We ran r2SCAN+D3(BJ) on the scandium tin sulfide Sc2SnS4 in No. 166 (remark: without LO-TO splitting) and found that its highest zone-center phonon frequency is 351 cm⁻¹. We ran hybrid DFT (HSE06) on intermetallic WAl in No. 129 (at the lattice parameters of WSi) and found that its theoretical band gap is 0.00 eV. We ran MACE-MPA-0 (machine-learned potential) on GaAl3P3N in No. 38 and found that its bulk modulus is 91 GPa. When the barium magnesium germanide Ba3Mg5Ge4 in No. 215 is calculated with PET-OMAD-S (machine-learned potential), the formation energy is -0.28 eV per atom. When Y3Au2In in P4/mmm is calculated with LAK, the density of states within about 0.4 eV of the Fermi level is 0.579 states/eV per atom. When Sr2SbBr in No. 123 is calculated with MACE-MPA-0 (machine-learned potential), the elastic constant C44 is 13.17 GPa, the Poisson's ratio (Hill average) is 0.282, the longitudinal speed of sound in a polycrystal is 3.575 km/s, the transverse speed of sound in a polycrystal is 1.968 km/s and the elastic Debye temperature is 197.3 K. When CsRbK2Cd4As4 in No. 12 (uniaxially strained by -1.2% along [001]) is calculated with DFT (PBEsol), the energy relative to the unstrained cell is 0.873 meV/atom and the uniaxial stress, positive in tension is -0.781 GPa. When Cu2Sb-type MnAlGe in P4/nmm (-2% biaxial strain in the (110) plane) is calculated with r2SCAN+rVV10, the density of states within about 0.2 eV of the Fermi level is 0.313 states/eV per atom, the spin polarisation near the Fermi level is 41.58 %, the largest spin moment on one atom is 2.462 μB, the energy relative to the unstrained cell is 11.82 meV/atom and the mean in-plane stress, positive in tension is -6.634 GPa. When unstrained MnAlGe (Cu2Sb type, P4/nmm) is measured, the ordered moment is 1.7 μB (for Mn, M(I) site).